Simulation summary

Crystal	Symmetry	System	Functional	Remark	Reciprocal of the direction-averaged inverse hole effective mass [mₑ]	experiment
SrLi4Se2I2	P4/mmm	-	RPBE	-	0.786	-
3C-SiC	-	+1% uniaxial strain along [110]	LDA (VWN)	-	0.499	unstrained SiC (3C, F-43m): hole mass = 0.45 m_e
CaPbSn2O6	Amm2	at 4 GPa	DFT-PBE	doubtful	1.401	-
BeK4PAs	R3m	+2.25% shear strain between [1-100] and [0001]	DFT-PBE	doubtful	2.653	-
aluminum niobium oxide (AlNbO4)	P-4m2	at 10 GPa	vdW-DF	doubtful	1.109	-
scandium gallium aluminum oxide (Sc2GaAlO6)	P-6m2	at 16 GPa	GLLB-SC	-	1.260	-
scandium indium nitride (Sc3InN4)	Cmmm	-2% uniaxial strain along [001]	revPBE	-	0.375	-
Hf3SiO8	P2/m	at 3 GPa	mBJ	-	2.411	-
In2ScAlN4	I-42m	-	DFT-PBE	doubtful	1.130	-
BAlAsSb	R3m	-	DFT-PBE	-	0.203	-
lead aluminum titanium oxide (PbAl2TiO6)	P4/mmm	-	mBJ	doubtful	2.902	-
SnGeS2	Pmn21	-	r2SCAN+rVV10	-	0.321	-